- elementary step CH3CH(CH3)OH* ⟶ CH3CH(CH2)OH* + H* on a Ru(0001) surface precovered with 2,3-dimethylbutadiene at 1.3 nm⁻², 1.59 nm² cell, dmbd: 2,3-dimethylbutadiene: r²SCAN+rVV10//rev-vdW-DF2 (remark: the same calculation in rev-vdW-DF2 missed its lab check on clean surfaces' barriers; any barrier to entering the layer is left out) Ea,app (from the gas-phase reactant) -0.23 eV
- a-HfO2 on a-InGaZnO4, Ga atom (bonded to 4 O at 1.82 to 1.88 Å; 2.7 Å from the defect's centre; 5.8 Å into the amorphous InGaZnO4 from the other interface) at an O vacancy (charge +2; 6.5 Å into the amorphous InGaZnO4 from the interface) in a stack: r²SCAN ΔSCF on HSE06 geometries (remark: atoms' shifts narrowly missed their lab check; one small model of the interface) EB(Ga 2p, with defect) − EB(Ga 2p, same atom without defect) 0.46 eV
- exposed (100) plane of delta-phase ZnCl2, ligand transfer Cl* + Hacac → acac* + HCl, which hands acac to a top Zn atom (originally bonded to 4 Cl), 1.82 nm² cell: r²SCAN+rVV10 interatomic O-Zn distance in the activated complex (bond made by the reaction) 1.94 angstrom, interatomic H-Cl distance in the activated complex (bond made by the reaction) 1.40 angstrom, interatomic H-O distance in the activated complex (bond cleaved by the reaction) 1.44 angstrom, interatomic Cl-Zn distance in the activated complex (bond cleaved by the reaction) 4.12 angstrom, lower bound on the imaginary frequency of the transition state 223 cm-1
- Zn2SnO4 (P4122) doped with Sb on 3.12% of the Zn sites (7.7×10²⁰ cm⁻³), periodic array of neutral dopants, site beside 4 O, at the undoped r2SCAN lattice, site symmetry 2, no spin-orbit coupling: LAK on r²SCAN geometries (remark: not checked against measurements) theoretical mean position of the Sb s gap level above E_VBM 1.03 eV, theoretical minimum energy of the Sb s in-gap band above the VBM 0.80 eV, theoretical top of the in-gap Sb s band above the valence band maximum 1.09 eV, occupation of the in-gap Sb s state 100 %, Sb character of the Sb s-like in-gap state 29 %